First-principles data

[r²SCAN] Ca₂CN₂F₂ in P3̄m1, no. 164 (remark: doubtful): m_h* (harmonic average over directions) = 4.175 m0